amorphous SiO2 surface model (OH coverage = 4.1 nm⁻²), band of the bend of OH bonded to Si (mixed with the antisymmetric Si-O stretch of OH bonded to Si; the 2nd highest in wavenumber of 3 such; one mode per cell) at the reacting site after the step (O)2Hf(NEtMe)2* + H2O → (O)2Hf(NEtMe)(OH)* + HNEtMe (earlier: Hf(NEtMe)4 binds at O-H and loses NEtMe as HNEtMe, then the grafted group loses NEtMe as HNEtMe to another O-H), simulation cell of 1.5 nm² / r2SCAN+rVV10 (remark: one small patch, and a learned potential made the glass; the product may have lower forms) / portion of the band attributable to the stated motion 59 %